Crystal  Space group  Case  Functional  Remark  Result
PtTe<sub>6</sub>  R-3, rhombohedral  -  r²SCAN+rVV10  -  shear modulus G 21 GPa; E-modulus 56 GPa
As<sub>14</sub>In<sub>19</sub>Te<sub>7</sub>  P31m, trigonal  -  r²SCAN+rVV10  -  shear modulus G 20 GPa; E-modulus 52 GPa
Al<sub>2</sub>Ge<sub>2</sub>Sc  P-3m1, trigonal  (01-11) surface plane  r2SCAN  -  γ<sub>surf</sub> 0.76 J/m²
Ti47VBeGe47  Pm  -  r2SCAN  the magnetic order is undecided  maximum local magnetic moment 0.28 μ_B